Simulation summary

| crystal | symmetry | case | theory | remark | result |
|---|---|---|---|---|---|
| LiTl2InF6 | Fm-3m, cubic | +1% [001] uniaxial strain | PET-OMAD-S (machine-learned potential) | - | total energy per atom referenced to zero strain 0.129 meV/atom; longitudinal stress in uniaxial tension (+) or compression (−) 0.273 GPa |
| ordered Sn0.2Ge0.1Si0.7 | Imm2, orthorhombic | [001], [100] shear strain component = +3% | GFN1-xTB (tight binding) | - | total energy per atom referenced to zero strain 2.455 meV/atom; shearing stress (τ) 1.108 GPa |
| K2NiF4-type Ca2SiO4 | - | biaxially strained by +2% in the (110) plane | MACE-MPA-0 (machine-learned potential) | - | total energy per atom referenced to zero strain 9.660 meV/atom; mean in-plane stress σ∥ (positive = tensile) 6.756 GPa |
| ordered In0.5Al0.5Sb | P-4m2, tetragonal | biaxially strained by -1.5% in the (001) plane | DFT-LDA | - | total energy per atom referenced to zero strain 3.267 meV/atom; mean in-plane stress σ∥ (positive = tensile) -1.133 GPa |
| TiZrCN | P4/mmm | +3% uniaxial strain along [100], other dimensions held | SevenNet-0 (machine-learned potential) | - | total energy per atom referenced to zero strain 12.75 meV/atom; longitudinal stress in uniaxial tension (+) or compression (−) 11.54 GPa |
| LiCrRu2 | Fm-3m, cubic | biaxially strained by -1% in the (001) plane | PET-MAD-S 1.6 (machine-learned potential) | - | total energy per atom referenced to zero strain 3.292 meV/atom; mean in-plane stress σ∥ (positive = tensile) -4.297 GPa |
| TiSi | Cmmm, orthorhombic | biaxially strained by +1.5% in the (001) plane | PET-OMAD-S (machine-learned potential) | - | total energy per atom referenced to zero strain 4.285 meV/atom; mean in-plane stress σ∥ (positive = tensile) 3.182 GPa |
| CoPd2NiGe4 | Pm | -1% biaxial strain in the (001) plane | MACE-MPA-0 (machine-learned potential) | - | total energy per atom referenced to zero strain 1.644 meV/atom; mean in-plane stress σ∥ (positive = tensile) -1.787 GPa |
| TlSe-type InGaSe2 | I4/mcm | -4.5% biaxial strain in the (100) plane | DFT-LDA | - | total energy per atom referenced to zero strain 27.72 meV/atom; mean in-plane stress σ∥ (positive = tensile) -4.339 GPa |
| ordered Hf0.75Zr0.25O2 | Amm2, orthorhombic | +1.6% (001) biaxial strain, out-of-plane dimension fixed | DFT (PBE) | doubtful | total energy per atom referenced to zero strain 9.607 meV/atom |
| trigonal Se | P3221 | +2% biaxial strain in the (11-20) plane | SevenNet-0+D3(BJ) (machine-learned potential) | - | total energy per atom referenced to zero strain 1.816 meV/atom; mean in-plane stress σ∥ (positive = tensile) 0.596 GPa |
| C | R-3m, rhombohedral | +1% [11-20] uniaxial strain, lateral dimensions fixed | GFN1-xTB (tight binding) | - | total energy per atom referenced to zero strain 3.062 meV/atom; longitudinal stress in uniaxial tension (+) or compression (−) 11.27 GPa |
| KBiHf2O6 | Amm2, orthorhombic | biaxially strained by +3% in the (001) plane | PET-OMAD-S (machine-learned potential) | - | total energy per atom referenced to zero strain 21.76 meV/atom; mean in-plane stress σ∥ (positive = tensile) 8.068 GPa |
| Cs6OCl4 | R-3c, rhombohedral | +1% [0001] uniaxial strain | DFT (PBEsol) | - | total energy per atom referenced to zero strain 0.262 meV/atom; longitudinal stress in uniaxial tension (+) or compression (−) 0.227 GPa |
| TiVO4 | Pc, monoclinic | -1.5% [010] uniaxial strain | PET-OMat-S (machine-learned potential) | - | total energy per atom referenced to zero strain 1.141 meV/atom; longitudinal stress in uniaxial tension (+) or compression (−) -2.340 GPa |
| Ru5Rh | C2/m, monoclinic | biaxially strained by +2.4% in the (001) plane | DFT (r2SCAN) | doubtful | total energy per atom referenced to zero strain 32.97 meV/atom |